intermetallic MnPt2Sn4 (R-3m), Au_Pt defect, 1 in every 8 substituted
functional: DFT-PBEsol
mean density of states in a window of roughly ±0.4 eV centred on E_F: 0.440 states/eV per atom
spin polarization near E_F: -17.56 %
total spin moment m_s of the cell: 13.28 μB
max. atomic spin moment m_s: 3.390 μB